Computed values

We ran SevenNet-l3i5 (machine-learned potential) on cubic NiSnV6 (space group Pm-3) and found that its E_f is -0.1 eV/atom. When trigonal Ba2GeTe3 (space group P-3m1) is calculated with mBEEF, the E_f is -1.3 eV/atom.